DFT results

cubic AlCuCaLi (No. 216)
functional: SevenNet-l3i5 (machine-learned potential)
frequency of the lowest Γ-point optical mode (negative values denote imaginary frequencies): 116.6 cm^-1

BaAlSiH (P3m1)
functional: PBEsol
frequency of the lowest Γ-point optical mode (negative values denote imaginary frequencies): 146.1 cm^-1